DFT results

| formula | space group | case | method | remark | result |
|---|---|---|---|---|---|
| ZrWN2 | Pmm2 | - | PET-OMat-S (machine-learned potential) | - | min. optical phonon freq. at Γ (imag. as negative) 187.8 cm-1 |
| GeBiGaS4 | I-4m2, tetragonal | - | DFT (PBE) | - | calculated band gap 0.00 eV |
| Ga3AlNAs3 | Cm | - | r2SCAN meta-GGA | doubtful: it includes the strain energy of another functional's geometry | ΔHf -0.41 eV/atom |
| B12GeC2 | Cm | +2.4% uniaxial strain along [001], other dimensions held | DFT (PBEsol) | - | calculated band gap 1.93 eV |